Calculated properties

| crystal | symmetry | system | method | remark | result | experiment |
|---|---|---|---|---|---|---|
| YSc3BN5 | Imm2 | - | r²SCAN | doubtful | hole effective mass (harmonic mean over directions) 1.404 m0 | - |
| Mo2CrRuN4 | P-3m1 | P-3m1 order with 18% unlike pairs | r2SCAN+rVV10 | - | electronic density of states near the Fermi level (within about 0.4 eV) 0.669 states/eV per atom | - |
| trigonal CsHgGaF6 | P312 | - | SCAN0 | - | calculated band-gap energy 6.23 eV | - |
| tetragonal HfFe2Pd9 | P4/mmm | under biaxial strain of +2% in the (110) plane | GGA-PBEsol | - | magnetic moment per atom 0.72 μB per atom | - |
| orthorhombic Sr2In2Bi | Cmmm | - | BLYP | - | V/N 35.6 Å³ per atom | - |
| triclinic HgInBr4 | P-1 | - | r2SCAN+D3(BJ) | - | E_form -0.98 eV per atom | - |
| tetragonal Sc2Ti2BiSb | I4mm | - | r²SCAN | - | electronic density of states near the Fermi level (within about 0.2 eV) 1.097 states/eV per atom | - |
| orthorhombic manganous sulfide (MnS) | Cmc21 | - | LAK | - | largest atomic spin magnetic moment 4.217 Bohr magnetons | MnS (α, Fm-3m): ordered moment 5 μB (for Mn, 4.2 K) |